H/Si(100)-(2×1) (1 H per dimer atom) + HF (3.4 nm⁻²), recoil ejection of SiF3 from the surface, outward momentum normal to the surface imparted to the entire SiF₃ moiety, attached via 1 Si–Si bond with its Si lying 1.08 Å beneath the topmost atom, 1.18 nm² simulation cell, 0 K / HSE06 on r²SCAN geometries (remark: the same calculation in r2SCAN missed its lab check on differences between elements' cohesive energies) / frozen-atom removal energy (to take neutral SiF3 far away with every atom frozen): 3.18 eV